Calculated properties

crystal; space group; system; method; result
Mg3ZnSeTe3; Cm; -1.5% biaxial strain in the (100) plane; DFT (PBEsol); average volume per atom 30 Å3/atom
SiTiW; I4mm, tetragonal; -; DFT (PBEsol); "mean density of states in a window of roughly ±0.2 eV centred on EF 0.499 states/eV per atom; mean carrier speed at the Fermi energy 3.743 10⁵ m/s; Drude plasma energy ħω_p averaged over directions 3.725 eV; ωp (basal plane) 3.503 eV; c-axis Drude plasma frequency 4.133 eV; (ρλ)_avg over directions 16.01 10⁻¹⁶ Ω m²"
S6TaTiV; P3m1, trigonal; -; HSE06+D3(BJ); computed E_gap 0.0 eV
Mg2O4Si; P-3m1, trigonal; uniaxially strained by +2.4% along [1-100]; DFT (r2SCAN); "strain energy 2.441 meV/atom; uniaxial stress (+ tensile, − compressive) 3.000 GPa"